Computed values

* VWMoSe₆ [Cm, #8]: vdW-DF2 N(E) within ~0.4 eV of E_F 0.316 states/eV per atom, electron spin polarization in an energy window around E_F -13.11 %, largest on-site spin moment 0.570 μ_B
* In₂CuAu₃ [P4mm, #99], Pb incorporated on the In sublattice (Pb_In) (next to 6 Au and 4 Cu), 1 in 8: HSE06 N(E) within ~0.4 eV of E_F 0.284 states/eV per atom
* Y₈Si₃PTe₄ [R3̄m, #166], Gd incorporated on the Y sublattice (Gd_Y) (next to 3 Si and 3 Te), 1 in 16: PBEsol N(E) within ~0.4 eV of E_F 0.251 states/eV per atom, electron spin polarization in an energy window around E_F -4.62 %, M_tot per cell 6.961 μ_B, largest on-site spin moment 6.968 μ_B
* VRu2Ni [P4/mmm]: optB86b-vdW N(E) within ~0.4 eV of E_F 0.847 states/eV per atom
* Pt₄AlMg₇ [C2, #5], middle pair: HSE06 N(E) within ~0.4 eV of E_F 0.292 states/eV per atom
* HfAuAl [P31m], neutral Hf vacancy, 27-atom cell: PBEsol N(E) within ~0.4 eV of E_F 0.447 states/eV per atom
* Cu₂La₄O [I4/mmm, #139], S incorporated on the O sublattice (S_O), 1 in 5: PBEsol N(E) within ~0.4 eV of E_F 0.859 states/eV per atom
* SnPd₄Ba₂Sb₃ [P4̄m2, #115]: HISS N(E) within ~0.4 eV of E_F 0.413 states/eV per atom